Crystal  Symmetry  Method  Result
tetragonal TiTaMnCo  P4mm, tetragonal  r2SCAN  states at Fermi level with spin-orbit coupling 0.59 per eV per atom; cohesive energy with spin-orbit coupling 5.24 eV/atom
Ba2Ag4Zn3Ga  P-4m2  r2SCAN  resistivity times mean free path along worst axis 25.5 ×10⁻¹⁶ Ω m²
rhombohedral CH₂CoO₃  R3̄, rhombohedral  r²SCAN+U+rVV10  formation energy -1.09 eV per atom
cubic NbV₂O₇  Pa3̄, cubic  r²SCAN+U  mean Bader basin volume (Nb) 9.2 Å³; mean Bader basin volume (V) 8.1 Å³; mean Bader basin volume (O) 18.2 Å³
orthorhombic Mg₂Au  Pnma, orthorhombic  r2SCAN  resistivity times mean free path along worst axis 12.4 ×10⁻¹⁶ Ω m²
trigonal BaYPt₂P₂  P3̄m1, trigonal  r2SCAN  field gradient Vzz (P) -5.03 ×10²¹ V/m²; field gradient's asymmetry (P) 0.00
orthorhombic Sr₆Ge₅N₂  Pmmn, orthorhombic  r2SCAN  shear modulus 33.9 GPa; Young's modulus 82.6 GPa; Poisson ratio 0.22; density 4.62 g/cm³; hydrostatic bulk modulus 48.7 GPa; universal anisotropy index 0.17
orthorhombic FrCuPuS₃  Cmcm, orthorhombic  r²SCAN+rVV10  sizes of spin moments (with spin-orbit coupling, Pu) 3.89 μB; net spin moment (with spin-orbit coupling) 3.86 μB per formula unit
cubic NiCuAl₂  Fm3̄m, cubic  r2SCAN  mean Bader basin volume (Ni) 18.9 Å³; mean Bader basin volume (Cu) 16.8 Å³; mean Bader basin volume (Al) 6.7 Å³
monoclinic Bi₃MoO₇  C2, monoclinic  r²SCAN+U  distance to the next valence band of its spin 0.10 eV
monoclinic Ca₂In₂Ga  C2/m, monoclinic  r2SCAN  permittivity at 633 nm (ε1) 1.9; permittivity at 633 nm (ε2) 26
tetragonal BaMgO₂  P4/nmm, tetragonal  r2SCAN  mean Bader basin volume (Ba) 23.6 Å³; mean Bader basin volume (Mg) 4.7 Å³; mean Bader basin volume (O) 16.0 Å³